DFT results

PdPtZn6 (Fmmm) | r²SCAN | bulk resistivity times mean free path along the axis where the product is largest: 12.8 ×10⁻¹⁶ Ω m²
La4Ru2In (P1) | r²SCAN | bulk resistivity times mean free path along the axis where the product is largest: 61.0 ×10⁻¹⁶ Ω m²
PrIrGe (Pnma) | r²SCAN | bulk resistivity times mean free path along the axis where the product is largest: 37.6 ×10⁻¹⁶ Ω m²
Pt7BiSb2 (I4/mmm) | r²SCAN | bulk resistivity times mean free path along the axis where the product is largest: 28.3 ×10⁻¹⁶ Ω m²
YIrAl4Ge2 (R-3m) | r²SCAN | bulk resistivity times mean free path along the axis where the product is largest: 48.5 ×10⁻¹⁶ Ω m²
Sc3HfTi2N6 (C2/m) | r²SCAN | bulk resistivity times mean free path along the axis where the product is largest: 10.9 ×10⁻¹⁶ Ω m²
CaMg2Au2Al2 (R-3m) | r²SCAN | bulk resistivity times mean free path along the axis where the product is largest: 15.4 ×10⁻¹⁶ Ω m²
CuNi3S8 (R-3) | r²SCAN | bulk resistivity times mean free path along the axis where the product is largest: 39.1 ×10⁻¹⁶ Ω m² | charge-current spin polarization Pj: 38 %
NbVB4 (P6/mmm) | r²SCAN | bulk resistivity times mean free path along the axis where the product is largest: 7.64 ×10⁻¹⁶ Ω m²
Zr5N6 (C2/m) | r²SCAN | bulk resistivity times mean free path along the axis where the product is largest: 18.5 ×10⁻¹⁶ Ω m²
Cu6Au2Zn3 (P-1) | r²SCAN | bulk resistivity times mean free path along the axis where the product is largest: 11.9 ×10⁻¹⁶ Ω m²
Zr5ZnBi3 (P63/mcm) | r²SCAN | bulk resistivity times mean free path along the axis where the product is largest: 31.3 ×10⁻¹⁶ Ω m²
Sc3AuC (P-6) | r²SCAN | bulk resistivity times mean free path along the axis where the product is largest: 19.2 ×10⁻¹⁶ Ω m²
Ni8Al2P (Immm) | r²SCAN | bulk resistivity times mean free path along the axis where the product is largest: 21.5 ×10⁻¹⁶ Ω m²
BaLaMg2In2 (P-3m1) | r²SCAN | bulk resistivity times mean free path along the axis where the product is largest: 105 ×10⁻¹⁶ Ω m²
Cu3Zn2Ga8 (P2/m) | r²SCAN | bulk resistivity times mean free path along the axis where the product is largest: 13.2 ×10⁻¹⁶ Ω m²
Sc2ZnGa2 (P4/mbm) | r²SCAN | bulk resistivity times mean free path along the axis where the product is largest: 18.7 ×10⁻¹⁶ Ω m²
Ag4Au3Sn (Immm) | r²SCAN | bulk resistivity times mean free path along the axis where the product is largest: 13.7 ×10⁻¹⁶ Ω m²
HfPt2Zn (Pmmn) | r²SCAN | bulk resistivity times mean free path along the axis where the product is largest: 23.1 ×10⁻¹⁶ Ω m²
Sr2YPt4Sn3 (P-4m2) | r²SCAN | bulk resistivity times mean free path along the axis where the product is largest: 51.2 ×10⁻¹⁶ Ω m²
Sc3RuRh2Al3 (P-62m) | r²SCAN | bulk resistivity times mean free path along the axis where the product is largest: 16.8 ×10⁻¹⁶ Ω m²
PtIn4 (P4/mmm) | r²SCAN | bulk resistivity times mean free path along the axis where the product is largest: 11.6 ×10⁻¹⁶ Ω m²
In2Sn5 (R-3m) | r²SCAN | bulk resistivity times mean free path along the axis where the product is largest: 8.75 ×10⁻¹⁶ Ω m²
MgHf4S8 (C2/m) | r²SCAN | bulk resistivity times mean free path along the axis where the product is largest: 428 ×10⁻¹⁶ Ω m²
Rh4CuGa3 (Pmmm) | r²SCAN | bulk resistivity times mean free path along the axis where the product is largest: 16.9 ×10⁻¹⁶ Ω m²
Ni3P-type Ta3Ge | r²SCAN | bulk resistivity times mean free path along the axis where the product is largest: 42.2 ×10⁻¹⁶ Ω m²
Sc3HfPt2 (Pmc21) | r²SCAN | bulk resistivity times mean free path along the axis where the product is largest: 32.7 ×10⁻¹⁶ Ω m²
CoRhAs (Pnma) | r²SCAN | bulk resistivity times mean free path along the axis where the product is largest: 25.1 ×10⁻¹⁶ Ω m² | charge-current spin polarization Pj: 33 %
Ti5P2Te4 (R-3m) | r2SCAN+rVV10 | bulk resistivity times mean free path along the axis where the product is largest: 148 ×10⁻¹⁶ Ω m²
IrGaAl (Pnma) | r²SCAN | bulk resistivity times mean free path along the axis where the product is largest: 50.4 ×10⁻¹⁶ Ω m²
MgNiPdZn (I-4m2) | r²SCAN | bulk resistivity times mean free path along the axis where the product is largest: 16.1 ×10⁻¹⁶ Ω m²
Mg3NiIn (C2/m) | r²SCAN | bulk resistivity times mean free path along the axis where the product is largest: 20.4 ×10⁻¹⁶ Ω m²